{"compound": "isolated W adatom on the single-layer Al0.75W0.25/Al(111) surface alloy", "method": "transition-state theory on r2SCAN+rVV10", "remark": "not checked against measurements; the adatom is partly embedded, or the surface buckles under it; the added element's arrangement is assumed; the prefactor is assumed, and may be tenfold off", "rate per path of the adatom exchange mechanism with a surface-layer atom at 25 °C [s⁻¹]": 130000, "rate per path of the adatom exchange mechanism with a surface-layer atom at 100 °C [s⁻¹]": 5.7e+06, "rate per path of the adatom exchange mechanism with a surface-layer atom at 250 °C [s⁻¹]": 4.6e+08, "rate per path of the adatom exchange mechanism with a surface-layer atom at 400 °C [s⁻¹]": 5.6e+09}
{"compound": "single Co adatom on the Ta(110) surface whose outermost layer is one-quarter Ir", "method": "transition-state theory on RPBE with r2SCAN+rVV10's prefactor", "remark": "not checked against measurements; may be too low, as the atom has already sunk at this saddle; the added element's arrangement is assumed; the prefactor is assumed, and may be tenfold off", "rate per path of the adatom exchange mechanism with a surface-layer atom at 25 °C [s⁻¹]": 140, "rate per path of the adatom exchange mechanism with a surface-layer atom at 100 °C [s⁻¹]": 18000, "rate per path of the adatom exchange mechanism with a surface-layer atom at 250 °C [s⁻¹]": 4.7e+06, "rate per path of the adatom exchange mechanism with a surface-layer atom at 400 °C [s⁻¹]": 1e+08}
{"compound": "one adsorbed Ta atom on a (111)-oriented Au substrate compressed by 3% along both in-plane directions", "method": "transition-state theory on r2SCAN+rVV10", "remark": "not checked against measurements; the adatom is only metastable, as it can enter the surface; the adatom is metastable, as it's lower once it enters or rearranges the surface; functionals disagree on its spin; the prefactor is assumed, and may be tenfold off; only a scale, as the barrier is under 3 kT", "rate per path of the adatom exchange mechanism with a surface-layer atom at 100 °C [s⁻¹]": 4.2e+11, "rate per path of the adatom exchange mechanism with a surface-layer atom at 250 °C [s⁻¹]": 1.4e+12, "rate per path of the adatom exchange mechanism with a surface-layer atom at 400 °C [s⁻¹]": 2.8e+12}
{"compound": "a single Sn adatom on Pd(100)", "method": "transition-state theory on r2SCAN+rVV10 with PBEsol's prefactor", "remark": "this method missed its lab check on barriers; the slab's magnetism may be an artefact; the prefactor is assumed, and may be tenfold off", "rate per path of the adatom exchange mechanism with a surface-layer atom at 25 °C [s⁻¹]": 0.0035, "rate per path of the adatom exchange mechanism with a surface-layer atom at 100 °C [s⁻¹]": 3.6, "rate per path of the adatom exchange mechanism with a surface-layer atom at 250 °C [s⁻¹]": 9400, "rate per path of the adatom exchange mechanism with a surface-layer atom at 400 °C [s⁻¹]": 740000}
{"compound": "a single Hf adatom on Mo(211)", "method": "transition-state theory on PBEsol with r2SCAN+rVV10's prefactor", "remark": "the same calculation in r2SCAN+rVV10 missed its lab check on barriers; the prefactor is assumed, and may be tenfold off", "rate per path of the adatom exchange mechanism with a surface-layer atom at 25 °C [s⁻¹]": 6e-14, "rate per path of the adatom exchange mechanism with a surface-layer atom at 100 °C [s⁻¹]": 7.9e-09, "rate per path of the adatom exchange mechanism with a surface-layer atom at 250 °C [s⁻¹]": 0.0054, "rate per path of the adatom exchange mechanism with a surface-layer atom at 400 °C [s⁻¹]": 9.3}
{"compound": "a single Ir adatom on Nb(100)", "method": "transition-state theory on PBEsol with r2SCAN+rVV10's prefactor", "remark": "the same calculation in r2SCAN+rVV10 missed its lab check on barriers; the prefactor is assumed, and may be tenfold off", "rate per path of the adatom exchange mechanism with a surface-layer atom at 25 °C [s⁻¹]": 4.3e-12, "rate per path of the adatom exchange mechanism with a surface-layer atom at 100 °C [s⁻¹]": 2.5e-07, "rate per path of the adatom exchange mechanism with a surface-layer atom at 250 °C [s⁻¹]": 0.070, "rate per path of the adatom exchange mechanism with a surface-layer atom at 400 °C [s⁻¹]": 73}
{"compound": "single W adatom on the Cu(100) surface whose outermost layer is one-quarter Pd", "method": "transition-state theory on r2SCAN+rVV10", "remark": "not checked against measurements; functionals disagree on its spin; the added element's arrangement is assumed; the prefactor is assumed, and may be tenfold off", "rate per path of the adatom exchange mechanism with a surface-layer atom at 25 °C [s⁻¹]": 410000, "rate per path of the adatom exchange mechanism with a surface-layer atom at 100 °C [s⁻¹]": 9.9e+06, "rate per path of the adatom exchange mechanism with a surface-layer atom at 250 °C [s⁻¹]": 3.7e+08, "rate per path of the adatom exchange mechanism with a surface-layer atom at 400 °C [s⁻¹]": 2.7e+09}
{"compound": "a single Ir adatom on Ag(110)", "method": "transition-state theory on RPBE with r2SCAN+rVV10's prefactor", "remark": "the same calculation in r2SCAN+rVV10 missed its lab check on barriers; the adatom is metastable, as it's lower once it enters or rearranges the surface; functionals disagree on its spin; the prefactor is assumed, and may be tenfold off; only a scale, as the barrier is under 3 kT", "rate per path of the adatom exchange mechanism with a surface-layer atom at 400 °C [s⁻¹]": 1.7e+11}
{"compound": "Ge adatom on Rh(110)", "method": "transition-state theory on PBEsol", "remark": "the same calculation in r2SCAN+rVV10 missed its lab check on barriers; the prefactor is assumed, and may be tenfold off", "rate per path of the adatom exchange mechanism with a surface-layer atom at 25 °C [s⁻¹]": 0.00059, "rate per path of the adatom exchange mechanism with a surface-layer atom at 100 °C [s⁻¹]": 0.77, "rate per path of the adatom exchange mechanism with a surface-layer atom at 250 °C [s⁻¹]": 2700, "rate per path of the adatom exchange mechanism with a surface-layer atom at 400 °C [s⁻¹]": 250000}
{"compound": "Re adatom on Fe(100)", "method": "transition-state theory on r2SCAN+rVV10 with RPBE's prefactor", "remark": "this method missed its lab check on barriers; the prefactor is assumed, and may be tenfold off", "rate per path of the adatom exchange mechanism with a surface-layer atom at 25 °C [s⁻¹]": 0.024, "rate per path of the adatom exchange mechanism with a surface-layer atom at 100 °C [s⁻¹]": 15, "rate per path of the adatom exchange mechanism with a surface-layer atom at 250 °C [s⁻¹]": 21000, "rate per path of the adatom exchange mechanism with a surface-layer atom at 400 °C [s⁻¹]": 1.2e+06}
{"compound": "Ta adatom on Pt(100)", "method": "transition-state theory on PBEsol with r2SCAN+rVV10's prefactor", "remark": "the same calculation in r2SCAN+rVV10 missed its lab check on barriers; the adatom is metastable, as it's lower once it enters or rearranges the surface; the prefactor is assumed, and may be tenfold off", "rate per path of the adatom exchange mechanism with a surface-layer atom at 25 °C [s⁻¹]": 8.6e+07, "rate per path of the adatom exchange mechanism with a surface-layer atom at 100 °C [s⁻¹]": 6.9e+08, "rate per path of the adatom exchange mechanism with a surface-layer atom at 250 °C [s⁻¹]": 7.4e+09, "rate per path of the adatom exchange mechanism with a surface-layer atom at 400 °C [s⁻¹]": 2.7e+10}
{"compound": "In adatom on W(100)", "method": "transition-state theory on r2SCAN+rVV10", "remark": "this method missed its lab check on barriers; the slab's magnetism may be an artefact; the prefactor is assumed, and may be tenfold off", "rate per path of the adatom exchange mechanism with a surface-layer atom at 25 °C [s⁻¹]": 1.2e-17, "rate per path of the adatom exchange mechanism with a surface-layer atom at 100 °C [s⁻¹]": 1e-11, "rate per path of the adatom exchange mechanism with a surface-layer atom at 250 °C [s⁻¹]": 5.7e-05, "rate per path of the adatom exchange mechanism with a surface-layer atom at 400 °C [s⁻¹]": 0.32}